First-principles data

USbS (#129) by DFT (PBEsol) => cell volume per atom 22 Å³ per atom